Calculated properties

When orthorhombic ordered Ga0.125Al0.875Sb [#25] is calculated with PBEsol, the mean electron mass is 0.11 electron masses.
We ran PBEsol on triclinic magnesium titanate [#2] and found that its mean electron mass is 2.47 electron masses.
When triclinic PdHf2S6 [#2] is calculated with r2SCAN (remark: doubtful), the mean electron mass is 0.75 electron masses.
We ran LDA on tetragonal PbCs2F2Cl2 [#139] and found that its mean electron mass is 0.52 electron masses.
We ran r2SCAN+rVV10 on CsPb2F5 [I4/mmm] and found that its mean electron mass is 0.42 electron masses.
When orthorhombic Al4CS4 [#36] is calculated with r2SCAN, the mean electron mass is 0.35 electron masses.
When monoclinic ordered HfS1.4Se0.6 [#8] is calculated with rVV10 (remark: doubtful), the mean electron mass is 0.58 electron masses.
When a two-dimensional structure of trigonal AsSeCl [#156] (1 layer thick) is calculated with rev-vdW-DF2, the mean electron mass is 0.20 electron masses.